| compound | case | method | remark | E(+5/+4) − EV, with EV of amorphous InGa3Zn2O8 [eV] | E(+4/+3) − EV, with EV of amorphous InGa3Zn2O8 [eV] | E(+2/+1) − EV, with EV of amorphous InGa3Zn2O8 [eV] |
|---|---|---|---|---|---|---|
| N_O near the a-Al2O3/a-InGa3Zn2O8 interface | 2.5 Å into the amorphous InGa3Zn2O8 from interface 1, at a site bonded to 2 Ga + 2 Zn | HISS | one site in one model; a metastable level in HSE06; the glass itself may hold the carrier; includes a wider rearrangement of the stack; not converged with the cell's size; an unsure charge correction; the same calculation in HSE06 missed its lab check | 3.04 | 3.19 | 2.97 |